First-principles data

## KAu5 [P6/mmm]
MS2 results
DOS within ~0.4 eV of E_F: 0.223 states/eV per atom

## δ-titanium nitride
AM05 results
DOS within ~0.4 eV of E_F: 0.406 states/eV per atom

## orthorhombic CoNiGe₂ [Pmc2₁], point defect Fe_{Co}, ε_biaxial = +2%, strain plane (100) in the ordered-cell basis, Fe doping level 25%
DFT-PBE results
DOS within ~0.4 eV of E_F: 0.474 states/eV per atom
electron spin polarization in an energy window around E_F: -12.28 %
total magnetic moment per cell: 1.259 μ_B
maximum atom-resolved spin moment: 1.024 μ_B

## TiGaO3 [R3c]
DFT-PBE results
DOS within ~0.4 eV of E_F: 0.520 states/eV per atom
electron spin polarization in an energy window around E_F: 95.64 %
maximum atom-resolved spin moment: 1.092 μ_B

## TiWCN [P3m1]
DFT-r2SCAN results
DOS within ~0.4 eV of E_F: 0.173 states/eV per atom
electron spin polarization in an energy window around E_F: -8.80 %
maximum atom-resolved spin moment: 0.728 μ_B

## trigonal WSiC₂ [P3m1], point defect Al_{Si} (site 2 of 3), 1-in-12 replacement
r²SCAN+D3(BJ)-ATM results
DOS within ~0.4 eV of E_F: 0.321 states/eV per atom

## rhombohedral Al₄Zr₂C₅ [R-3m]
WC results
DOS within ~0.4 eV of E_F: 0.172 states/eV per atom

## MnFeCo3Ni3 [P-4m2], Cu substituting for Co (next to 4 Co, 4 Fe and 4 Ni), 16.7% Cu
DFT-PBEsol results
DOS within ~0.4 eV of E_F: 1.104 states/eV per atom
electron spin polarization in an energy window around E_F: -13.57 %
total magnetic moment per cell: 21.87 μ_B
maximum atom-resolved spin moment: 2.929 μ_B

## monoclinic FePt₂Ag [C2/m]
WC results
DOS within ~0.4 eV of E_F: 0.787 states/eV per atom
electron spin polarization in an energy window around E_F: -57.14 %
maximum atom-resolved spin moment: 3.322 μ_B

## rhombohedral Co₃PtSi₄ [R3], point defect Ga_{Co}, 1-in-12 replacement
DFT-r2SCAN results
remark: doubtful: the average over energy may be far from the value at the Fermi level itself, and can even change the other way
DOS within ~0.4 eV of E_F: 0.355 states/eV per atom

## bcc iron [Im-3m]
DFT-r2SCAN results
DOS within ~0.4 eV of E_F: 0.714 states/eV per atom
electron spin polarization in an energy window around E_F: -36.28 %
maximum atom-resolved spin moment: 2.675 μ_B
experiment: ordered moment = 2.2 μB (bcc, for Fe, 0 K, neutron diffraction)

## TaWMo2Si8 [Pmmm]
AM05 results
DOS within ~0.4 eV of E_F: 0.217 states/eV per atom

## L10 PdAu
r²SCAN+rVV10 results
remark: doubtful
DOS within ~0.4 eV of E_F: 0.635 states/eV per atom

## half-Heusler LuPtBi, point defect V_{Lu}[0], 24-atom supercell
DFT (LDA) results
DOS within ~0.4 eV of E_F: 0.337 states/eV per atom

## cubic VZn₃ [Pm-3m], point defect Ti_{V}, 1-in-8 replacement
DFT-PBEsol results
DOS within ~0.4 eV of E_F: 0.528 states/eV per atom

## hexagonal Ta₂VN₃ [P-6]
rev-vdW-DF2 results
remark: doubtful
DOS within ~0.4 eV of E_F: 0.306 states/eV per atom